DFT results

Compound, Case, Theory, Electronic density of states near the Fermi level (within about 0.2 eV) [states/eV per atom], Average band velocity magnitude at E_F [10⁵ m/s]
infinite-layer CaCuO₂, +1.5% uniaxial deformation along [110], WC, 0.180, 6.592